Crystal, Space group, Case, Theory, avg. distance from Cu to its 12 NNs [Å], avg. distance from Au to its 12 NNs [Å]
Au1 Cu1 In2 Pd6, "C2, #5", 1 + 1 superlattice, r2SCAN, 2.801, 2.839